1. wurtzite GaN [P63mc], In on Ga's site next to a vacancy of Ga, charge 0, spin 3/2, about Cs symmetry, nucleus: Ga with 4 N at 1.92 to 1.94 Å, 1.94 Å from the atom with the most spin, mean of 2 alike: DD-PBE0 on HSE06 geometries (remark: the isotropic part lacks core polarization) isotropic hf interaction constant a of ⁶⁹Ga -31.8 MHz, axial hyperfine coupling constant b of ⁶⁹Ga (with A∥ = a + 2b) -0.38 MHz